Calculated properties

As₂Sb₂Te₃ in R3̄m by r²SCAN+rVV10 => formation energy -0.01 eV per atom
Ga₃Hg₃Se₄Te₂, freestanding sheet by LDA (remark: doubtful: it includes the strain energy of another functional's geometry) => formation energy -0.13 eV per atom
PdAuSb2 in P-3m1 by GGA-PBEsol => formation energy -0.28 eV per atom
Cr3Co in Pm-3n by PET-OMat-S (machine-learned potential) => formation energy 0.06 eV per atom
Sn₈Ru in P6̄2m by GGA-PBEsol => formation energy -0.07 eV per atom
Pb₂NaLiCl₆ in R3, R3 ordering, 38% unlike pairs by GGA-PBEsol => formation energy -1.43 eV per atom
ZnPd₂Ag in P4/mmm, Cmmm symmetry prior to relaxation by optB88-vdW => formation energy -0.28 eV per atom
TaMoW2 in Fm-3m by SCAN (remark: doubtful: it includes the strain energy of another functional's geometry) => formation energy -0.07 eV per atom
Zn₃CuPt₄ in I4/mmm by r²SCAN => formation energy -0.53 eV per atom
GaNaP in C2/m by GGA-PBEsol => formation energy -0.38 eV per atom
PbGe₈C₇ in P3m1 by MS1 (remark: doubtful: it includes the strain energy of another functional's geometry) => formation energy 0.83 eV per atom
HfSTe in F-43m by HSE => formation energy -1.34 eV per atom